DFT results

ordered Ta0.5Nb0.5 (space group Cmme, No. 67) | AM05 | density of states within about 0.2 eV of the Fermi level 1.375 states/eV per atom | mean Fermi velocity 4.624 10⁵ m/s
ZrTiC2 (space group R-3m), (11-20) surface, 9.6 Å film | GGA-PBE | density of states within about 0.2 eV of the Fermi level 0.330 states/eV per atom
Al3Ni2(0001) (space group R-3m, No. 166), 9.9 Å film | GGA-PBE | density of states within about 0.2 eV of the Fermi level 0.464 states/eV per atom
C54 TiGe2 (space group Fddd), (100) surface, 3.8 Å film | GGA-PBE | density of states within about 0.2 eV of the Fermi level 0.688 states/eV per atom